Calculated properties

* bare Rh(111), surface Rh atom (bonded to 9 Rh, and to Zn of the adsorbate; level with the adsorbate-free surface's top heavy atom; one of 3 alike) beside reacted ZnEt2 (split into C2H5Zn (on Rh) and C2H5 (on Rh)), coverage 1.01 per nm²: r2SCAN+rVV10 (remark: other products may be lower) minimum bond distance r_min(Rh–Rh) 2.65 Å, upper end of the Rh–Rh bond-length range 2.72 Å, d(Rh–Zn_ads) 2.57 Å